Calculated properties

When Y migration by the vacancy mechanism in RuAl (space group Pm-3m) (on Ru's site, paired with a vacancy of Ru, rich limits set by the pure elements or spontaneous vacancies, ignoring other compounds) is calculated with optB86b-vdW on r2SCAN geometries (remark: the same calculation in r2SCAN missed its lab check; an upper bound; diffusion in real samples may be far faster), the activation energy of diffusion with equilibrium vacancies, Ru-rich is 3.59 eV and the activation energy of diffusion with equilibrium vacancies, Al-rich is 2.34 eV.
When Ir diffusion via vacancies in Ti2CN (space group I41/amd) (alloy with ordered site occupancy, diffusing atom at a Ti lattice site, forming a pair with a missing Ti atom) is calculated with r2SCAN (remark: this method missed its lab check; diffusion in real samples may be far faster), the Ea for diffusion, equilibrium cv, vs. bulk Ti is 9.39 eV.
We ran r2SCAN on Re diffusion via vacancies in Ni2Al3 (space group P-3m1) (substitutional on the Al site, paired with an Al vacancy, chemical potentials limited by the elemental phases or spontaneous vacancy formation, competing compounds neglected) (remark: this method missed its lab check; diffusion in real samples may be far faster) and found that its activation energy of diffusion with equilibrium vacancies, Ni-rich is 3.26 eV and its activation energy of diffusion with equilibrium vacancies, Al-rich is 4.33 eV.
We ran r2SCAN on Ga diffusion via vacancies in TiTaN2 (space group I41/amd) (alloy with ordered site occupancy, diffusing atom at a N lattice site, forming a pair with a missing N atom) (remark: this method missed its lab check; diffusion in real samples may be far faster) and found that its Q with thermal equilibrium vacancies (relative to N2) is 4.23 eV.
We ran optB86b-vdW on r2SCAN geometries on Li migration by the vacancy mechanism in Ru2Al3 (space group I4/mmm) (on Ru's site, paired with a vacancy of Ru, rich limits set by the pure elements or spontaneous vacancies, ignoring other compounds) (remark: the same calculation in r2SCAN missed its lab check; an upper bound; diffusion in real samples may be far faster) and found that its activation energy of diffusion with equilibrium vacancies, Ru-rich is 5.13 eV and its activation energy of diffusion with equilibrium vacancies, Al-rich is 3.46 eV.
We ran RPBE on r2SCAN geometries on K diffusion via vacancies in Mo3Al (space group Pm-3n) (substitutional on the Mo site, paired with a Mo vacancy, chemical potentials limited by the elemental phases or spontaneous vacancy formation, competing compounds neglected) (remark: the same calculation in r2SCAN missed its lab check; diffusion in real samples may be far faster) and found that its activation energy of diffusion with equilibrium vacancies, Mo-rich is 4.97 eV and its activation energy of diffusion with equilibrium vacancies, Al-rich is 4.67 eV.
We ran PBEsol on r2SCAN geometries on K diffusion via vacancies in TiSi2 (space group Fddd) (substitutional on the Si site, paired with a Si vacancy, a < b < c setting, chemical potentials limited by the elemental phases or spontaneous vacancy formation, competing compounds neglected) (remark: the same calculation in r2SCAN missed its lab check; diffusion in real samples may be far faster) and found that its activation energy of diffusion with equilibrium vacancies, Ti-rich is 2.21 eV and its activation energy of diffusion with equilibrium vacancies, Si-rich is 3.21 eV.
When Os diffusion via vacancies in Ru (space group P63/mmc) (on the Ru sublattice, in a pair with one Ru vacancy) is calculated with r2SCAN (remark: this method missed its lab check on differences between solutes), the Ea for diffusion, equilibrium cv is 5.49 eV and the extrinsic diffusion activation energy (fixed vacancy concentration) is 2.67 eV.